Simulation summary

monoclinic Cr<sub>2</sub>Zr<sub>2</sub>SiO<sub>12</sub> (C2/c) was studied in HSE06, where its calculated energy band gap equals 3.12 eV.